Computed values

* BaHf2O6Sr in P4/mmm, +1.5% (001) biaxial strain: PBEsol (remark: doubtful) E(ε) − E(0) 7.275 meV/atom
* HfO8Sn3 in C222, -2.25% (001) biaxial strain: PBEsol E(ε) − E(0) 7.981 meV/atom, average in-plane normal stress (+ tensile, − compressive) -3.978 GPa